Simulation summary

r²SCAN + harmonic transition-state theory run on a Si dangling bond (backed by three O) near the interface of SiO2 on Si(001) (model 2), 2.6 Å into the amorphous SiO2 from interface 1, total charge 0, reaction: Si-H → bare Si + H on a nearby anion (remark: one path at one site in one model; only H's modes are counted; no tunnelling; the same calculation in HSE06 missed its lab check) finished: kH/kD for the forward reaction at 125 °C = 2.3, kH/kD for the forward reaction at 400 °C = 1.7
r²SCAN + harmonic transition-state theory run on nitrogen vacancy near the interface of (1-100)-oriented GaN with SiO2, 0.5 Å into the GaN from interface 1, total charge +1, reaction: the N vacancy + H2 → 2 H on its cations (remark: one path at one site in one model; the start is hardly a minimum; the reactants have a lower arrangement; the start differs between HSE06 and r2SCAN; only H's modes are counted, with one too many at the saddle; no tunnelling; not checked against measurements) finished: kH/kD for the forward reaction at 125 °C = 1.0, kH/kD for the forward reaction at 400 °C = 1.0
r²SCAN + harmonic transition-state theory run on ordinary Si-Si bond close to the interface of SiO2 with Si0.75Ge0.25(001) coherently strained to Si, 1.6 Å into the Si0.75Ge0.25 from interface 1, total charge 0, reaction: Si-Si + HCl → Si-Cl + H-Si (remark: one path at one site in one model; more than one step, with one saddle converged; only H's modes are counted; no tunnelling; not checked against measurements) finished: kH/kD for the forward reaction at 125 °C = 2.7, kH/kD for the forward reaction at 400 °C = 2.0, reverse-rate isotope ratio, H over D, at T = 125 °C = 2.4, reverse-rate isotope ratio, H over D, at T = 400 °C = 1.8
r²SCAN + harmonic transition-state theory run on interface between Si4O5N2 and Si(001), Si dangling bond (backed by three Si, a model of the Pb1 centre) near the interface, 1.0 Å into the Si from interface 2, total charge 0, reaction: Si-H + H′2 → Si-H′ + HH′ (remark: one path at one site in one model; an end point may not be fully relaxed; only H's modes are counted; no tunnelling; the same calculation in HSE06 missed its lab check) finished: kH/kD for the forward reaction at 125 °C = 3.3, kH/kD for the forward reaction at 400 °C = 2.3, reverse-rate isotope ratio, H over D, at T = 125 °C = 3.3, reverse-rate isotope ratio, H over D, at T = 400 °C = 2.3
r²SCAN + harmonic transition-state theory run on vacant oxygen site near the boundary between amorphous Al2O3 and the (-201) face of β-phase Ga2O3, 1.1 Å into the amorphous Al2O3 from interface 1, total charge 0, reaction: the O vacancy + H2 → 2 H on its cations (remark: one path at one site in one model; only H's modes are counted; no tunnelling; not checked against measurements) finished: kH/kD for the forward reaction at 125 °C = 2.0, kH/kD for the forward reaction at 400 °C = 1.8, reverse-rate isotope ratio, H over D, at T = 125 °C = 1.4, reverse-rate isotope ratio, H over D, at T = 400 °C = 1.3
r²SCAN + harmonic transition-state theory run on a Si dangling bond (backed by three O) near the interface of SiO2 on the polar faces of 4H-SiC, 4.6 Å into the amorphous SiO2 from interface 1, the Si face, (0001), of 4H-SiC against SiO2, total charge 0, reaction: Si-F + H2O → Si-OH + HF (remark: one path at one site in one model; a higher saddle may be missing; only H's modes are counted, with one too many at the saddle; no tunnelling; not checked against measurements) finished: kH/kD for the forward reaction at 125 °C = 1.0, kH/kD for the forward reaction at 400 °C = 1.0, reverse-rate isotope ratio, H over D, at T = 125 °C = 0.8, reverse-rate isotope ratio, H over D, at T = 400 °C = 0.9
r²SCAN+rVV10 + harmonic transition-state theory run on an O dangling bond (backed by one Hf) near the interface of amorphous HfO2 on monolayer WSe2, 1.2 Å into the amorphous HfO2 from interface 1, total charge 0, reaction: O-H + H′2 → O-H′ + HH′ (remark: one path at one site in one model; more than one step, with one saddle converged; only H's modes are counted; no tunnelling; not checked against measurements) finished: kH/kD for the forward reaction at 125 °C = 0.9, kH/kD for the forward reaction at 400 °C = 1.2, reverse-rate isotope ratio, H over D, at T = 125 °C = 0.9, reverse-rate isotope ratio, H over D, at T = 400 °C = 1.2
r²SCAN + harmonic transition-state theory run on an O vacancy near the interface of amorphous HfO2 on amorphous SiO2, 1.5 Å into the amorphous SiO2 from interface 1, total charge +2, reaction: H in the O vacancy + H on a nearby anion → the vacancy + H2 (remark: one path at one site in one model; more than one step, with one saddle converged; the reactants have a lower arrangement; only H's modes are counted; no tunnelling; not checked against measurements) finished: kH/kD for the forward reaction at 125 °C = 2.9, kH/kD for the forward reaction at 400 °C = 2.0
r²SCAN + harmonic transition-state theory run on Ge3≡Ge• dangling bond near the GeO2/Ge(001) interface, 1.5 Å into the Ge from interface 2, total charge +1, reaction: Ge-H + H on an anion → bare Ge + H2 (remark: one path at one site in one model; the reactants have a lower arrangement; only H's modes are counted; no tunnelling; not checked against measurements) finished: kH/kD for the forward reaction at 125 °C = 2.7, kH/kD for the forward reaction at 400 °C = 1.8
r²SCAN + harmonic transition-state theory run on interface of SiO2 on Si0.5Ge0.5(001) (strained to match Si) with a nearby Si dangling bond whose three back bonds go to Ge, O and Si, 0.7 Å into the Si0.5Ge0.5 from interface 2, total charge +1, reaction: among the atoms of Si-H + H in a bond of the channel, a step that breaks Si-H and Si-H and forms Si-Si and H-H (remark: one path at one site in one model; a more direct path may be much lower; only H's modes are counted; no tunnelling; the same calculation in HSE06 missed its lab check) finished: kH/kD for the forward reaction at 125 °C = 3.5, kH/kD for the forward reaction at 400 °C = 2.2, reverse-rate isotope ratio, H over D, at T = 125 °C = 4.6, reverse-rate isotope ratio, H over D, at T = 400 °C = 2.9
r²SCAN + harmonic transition-state theory run on near-interface N dangling bond back-bonded to two Si and one Ga for Si3N4 on polar GaN faces, 1.5 Å into the amorphous Si3N4 from interface 1, the Ga face, (0001), of GaN against Si3N4, total charge 0, reaction: N-H + H′2 → N-H′ + HH′ (remark: one path at one site in one model; only H's modes are counted; no tunnelling; not checked against measurements) finished: kH/kD for the forward reaction at 125 °C = 3.2, kH/kD for the forward reaction at 400 °C = 2.4, reverse-rate isotope ratio, H over D, at T = 125 °C = 3.2, reverse-rate isotope ratio, H over D, at T = 400 °C = 2.4
r²SCAN + harmonic transition-state theory run on regular O atom near the a-Al2O3/a-In3GaZn2O8 interface, 5.2 Å into the amorphous Al2O3 from interface 1, total charge +1, reaction: O-H → H on another O, sought towards the channel's middle (remark: one path at one site in one model; only H's modes are counted; no tunnelling; not checked against measurements) finished: kH/kD for the forward reaction at 125 °C = 3.3, kH/kD for the forward reaction at 400 °C = 2.2, reverse-rate isotope ratio, H over D, at T = 125 °C = 3.3, reverse-rate isotope ratio, H over D, at T = 400 °C = 2.2
r²SCAN + harmonic transition-state theory run on a Si dangling bond (backed by three Si) near the interface of HfO2/SiO2 on Si(001), 0.4 Å into the Si from interface 1, the upper (001) face of Si against SiO2, total charge +1, reaction: Si-H + H in a bond of the channel → bare Si + H2 (remark: one path at one site in one model; only H's modes are counted; no tunnelling; the same calculation in HSE06 missed its lab check) finished: kH/kD for the forward reaction at 125 °C = 1.9, kH/kD for the forward reaction at 400 °C = 1.6, reverse-rate isotope ratio, H over D, at T = 125 °C = 2.4, reverse-rate isotope ratio, H over D, at T = 400 °C = 2.2
r²SCAN + harmonic transition-state theory run on threefold-coordinated Al with a dangling bond (bonded to three N) near Si3N4/Al0.25Ga0.75N interfaces on polar Al0.25Ga0.75N faces, 0.7 Å into the Al0.25Ga0.75N from interface 1, the metal face, (0001), of Al0.25Ga0.75N against Si3N4, total charge 0, reaction: Al• + H2 → Al-H + H (remark: one path at one site in one model; the H2 is bound to the site; the released atom ends up bonded, not free; only H's modes are counted; no tunnelling; not checked against measurements) finished: kH/kD for the forward reaction at 125 °C = 1.7, kH/kD for the forward reaction at 400 °C = 1.5, reverse-rate isotope ratio, H over D, at T = 125 °C = 5.6, reverse-rate isotope ratio, H over D, at T = 400 °C = 2.8
r²SCAN + harmonic transition-state theory run on nitrogen vacancy near the interface of (0001)-oriented GaN with Al2O3, 1.5 Å into the GaN from interface 1, the Ga face, (0001), of GaN against Al2O3, total charge +1, reaction: the N vacancy + H2 → 2 H on its cations (remark: one path at one site in one model; only H's modes are counted; no tunnelling; not checked against measurements) finished: kH/kD for the forward reaction at 125 °C = 3.1, kH/kD for the forward reaction at 400 °C = 2.4, reverse-rate isotope ratio, H over D, at T = 125 °C = 1.5, reverse-rate isotope ratio, H over D, at T = 400 °C = 1.4
r²SCAN + harmonic transition-state theory run on host-network oxygen near the interface of a-InGaZnO4 covered by a-SiO2 (model 2), 1.3 Å into the amorphous InGaZnO4 from interface 2, total charge +1, reaction: O-H → H on another O, sought towards the channel's middle (remark: one path at one site in one model; only H's modes are counted; no tunnelling; not checked against measurements) finished: kH/kD for the forward reaction at 125 °C = 3.9, kH/kD for the forward reaction at 400 °C = 2.5, reverse-rate isotope ratio, H over D, at T = 125 °C = 3.8, reverse-rate isotope ratio, H over D, at T = 400 °C = 2.4
r²SCAN+rVV10 + harmonic transition-state theory run on O dangling bond (backed by two Hf) near the interface of amorphous HfO2 on monolayer WS2, 1.1 Å into the amorphous HfO2 from interface 2, total charge 0, reaction: O-H + H′2 → O-H′ + HH′ (remark: one path at one site in one model; only H's modes are counted; no tunnelling; not checked against measurements) finished: kH/kD for the forward reaction at 125 °C = 3.2, kH/kD for the forward reaction at 400 °C = 2.4, reverse-rate isotope ratio, H over D, at T = 125 °C = 3.2, reverse-rate isotope ratio, H over D, at T = 400 °C = 2.4
r²SCAN + harmonic transition-state theory run on trivalent silicon defect (neighbors: 2 Ge + 1 O) near the interface of Si-lattice-matched strained Si0.75Ge0.25(001) with a HfO2-on-SiO2 dielectric, 0.4 Å into the Si0.75Ge0.25 from interface 4, the lower (001) face of Si0.75Ge0.25 against SiO2, total charge 0, reaction: Si-F + H2O → Si-OH + HF (remark: one path at one site in one model; only H's modes are counted; no tunnelling; not checked against measurements) finished: kH/kD for the forward reaction at 125 °C = 3.7, kH/kD for the forward reaction at 400 °C = 2.4, reverse-rate isotope ratio, H over D, at T = 125 °C = 2.3, reverse-rate isotope ratio, H over D, at T = 400 °C = 1.8
r²SCAN + harmonic transition-state theory run on vacant O site near the boundary between non-crystalline HfO2 and non-crystalline In3GaZn2O8, 0.1 Å into the amorphous HfO2 from interface 1, total charge +1, reaction: H in the O vacancy → the vacancy + H on a nearby anion (remark: one path at one site in one model; only H's modes are counted; no tunnelling; not checked against measurements) finished: kH/kD for the forward reaction at 125 °C = 1.9, kH/kD for the forward reaction at 400 °C = 1.6
r²SCAN + harmonic transition-state theory run on intact Al–O bond near the amorphous HfO2/amorphous Al2O3 interface, 0.3 Å into the amorphous Al2O3 from interface 2, total charge 0, reaction: Al-O + H2O → Al-OH + H-O (remark: one path at one site in one model; only H's modes are counted; no tunnelling; not checked against measurements) finished: kH/kD for the forward reaction at 125 °C = 3.8, kH/kD for the forward reaction at 400 °C = 2.3
r²SCAN + harmonic transition-state theory run on a Ga dangling bond (backed by two As and one O) near the interface of Al2O3 on cation-terminated In0.5Ga0.5As(001), 0.5 Å into the In0.5Ga0.5As from interface 1, the upper cation-terminated (001) face of In0.5Ga0.5As against Al2O3, total charge -1, reaction: Ga-H + H in a bond of the channel → bare Ga + H2 (remark: one path at one site in one model; the bonds that change differ from those named; only H's modes are counted, with one too many at the saddle; no tunnelling; not checked against measurements) finished: kH/kD for the forward reaction at 125 °C = 0.9, kH/kD for the forward reaction at 400 °C = 0.9, reverse-rate isotope ratio, H over D, at T = 125 °C = 1.4, reverse-rate isotope ratio, H over D, at T = 400 °C = 1.3
r²SCAN + harmonic transition-state theory run on vacant O site near the boundary between non-crystalline Al2O3 and non-crystalline InGa3Zn2O8, 6.7 Å into the amorphous InGa3Zn2O8 from interface 2, total charge +2, reaction: H in the O vacancy + H on a nearby anion → the vacancy + H2 (remark: one path at one site in one model; the reactants have a lower arrangement; only H's modes are counted; no tunnelling; not checked against measurements) finished: kH/kD for the forward reaction at 125 °C = 3.7, kH/kD for the forward reaction at 400 °C = 2.3
r²SCAN + harmonic transition-state theory run on threefold-coordinated N with a dangling bond (bonded to three Ga) near SiO2/Al0.25Ga0.75N interfaces on polar Al0.25Ga0.75N faces, 0.9 Å into the Al0.25Ga0.75N from interface 2, the N face, (000-1), of Al0.25Ga0.75N against SiO2, total charge 0, reaction: N• + H2 → N-H + H (remark: one path at one site in one model; a route with other bond changes is lower; a higher saddle may be missing; only H's modes are counted; no tunnelling; not checked against measurements) finished: kH/kD for the forward reaction at 125 °C = 1.1, kH/kD for the forward reaction at 400 °C = 1.3, reverse-rate isotope ratio, H over D, at T = 125 °C = 0.9, reverse-rate isotope ratio, H over D, at T = 400 °C = 1.1
r²SCAN + harmonic transition-state theory run on an O vacancy near the interface of amorphous Al2O3 on amorphous InGaZn4O7, 0.7 Å into the amorphous Al2O3 from interface 1, total charge +1, reaction: H in the O vacancy → the vacancy + H on a nearby anion (remark: one path at one site in one model; only H's modes are counted; no tunnelling; not checked against measurements) finished: kH/kD for the forward reaction at 125 °C = 1.9, kH/kD for the forward reaction at 400 °C = 1.6
r²SCAN + harmonic transition-state theory run on an O vacancy near the interface of amorphous Al2O3 on amorphous InGaZnO4, 6.4 Å into the amorphous InGaZnO4 from interface 1, total charge +2, reaction: H in the O vacancy + H on a nearby anion → the vacancy + H2 (remark: one path at one site in one model; only H's modes are counted; no tunnelling; not checked against measurements) finished: kH/kD for the forward reaction at 125 °C = 2.6, kH/kD for the forward reaction at 400 °C = 1.9, reverse-rate isotope ratio, H over D, at T = 125 °C = 2.1, reverse-rate isotope ratio, H over D, at T = 400 °C = 1.9
r²SCAN + harmonic transition-state theory run on an O vacancy near the interface of amorphous HfO2 on amorphous InGaZnO4, 0.7 Å into the amorphous HfO2 from interface 2, total charge +2, reaction: H in the O vacancy + H on a nearby anion → the vacancy + H2 (remark: one path at one site in one model; the reactants have a lower arrangement; only H's modes are counted; no tunnelling; not checked against measurements) finished: kH/kD for the forward reaction at 125 °C = 2.5, kH/kD for the forward reaction at 400 °C = 1.9
r²SCAN + harmonic transition-state theory run on V_O near the interface of an amorphous Al2O3 layer on bixbyite In2O3(001), 1.2 Å into the amorphous Al2O3 from interface 1, total charge +2, reaction: H in the O vacancy + H on a nearby anion → the vacancy + H2 (remark: one path at one site in one model; the reactants have a lower arrangement; only H's modes are counted; no tunnelling; not checked against measurements) finished: kH/kD for the forward reaction at 125 °C = 4.1, kH/kD for the forward reaction at 400 °C = 2.5
r²SCAN + harmonic transition-state theory run on silicon dangling bond with two N neighbors and one O neighbor, near the interface between Si(001) and Si2N2O, 3.5 Å into the amorphous Si2N2O from interface 1, total charge 0, reaction: Si-H + HF → Si-F + H2 (remark: one path at one site in one model; only H's modes are counted; no tunnelling; not checked against measurements) finished: kH/kD for the forward reaction at 125 °C = 3.6, kH/kD for the forward reaction at 400 °C = 2.3
r²SCAN + harmonic transition-state theory run on an N dangling bond (backed by two Si) near the interface of Si3N4 on Si(001), 1.6 Å into the amorphous Si3N4 from interface 2, total charge +1, reaction: N-H → bare N + H in a nearby bond (remark: one path at one site in one model; a carrier stays in the bands, so the reacting atoms have another charge; only H's modes are counted, with one too many at the saddle; no tunnelling; not checked against measurements) finished: kH/kD for the forward reaction at 125 °C = 3.6, kH/kD for the forward reaction at 400 °C = 1.9
r²SCAN + harmonic transition-state theory run on Ga dangling bond (two As and one O neighbours) near the interface of Al2O3 on Ga-terminated GaAs(001), 0.5 Å into the GaAs from interface 2, the lower cation-terminated (001) face of GaAs against Al2O3, total charge 0, reaction: Ga-H → bare Ga + H in a nearby bond (remark: one path at one site in one model; only H's modes are counted; no tunnelling; not checked against measurements) finished: kH/kD for the forward reaction at 125 °C = 1.6, kH/kD for the forward reaction at 400 °C = 1.5, reverse-rate isotope ratio, H over D, at T = 125 °C = 1.6, reverse-rate isotope ratio, H over D, at T = 400 °C = 1.5
r²SCAN + harmonic transition-state theory run on vacant O site near the boundary between non-crystalline HfO2 and non-crystalline InGa3Zn2O8, 5.8 Å into the amorphous HfO2 from interface 1, total charge +2, reaction: H in the O vacancy + H on a nearby anion → the vacancy + H2 (remark: one path at one site in one model; only H's modes are counted; no tunnelling; not checked against measurements) finished: kH/kD for the forward reaction at 125 °C = 3.3, kH/kD for the forward reaction at 400 °C = 2.2, reverse-rate isotope ratio, H over D, at T = 125 °C = 2.7, reverse-rate isotope ratio, H over D, at T = 400 °C = 2.2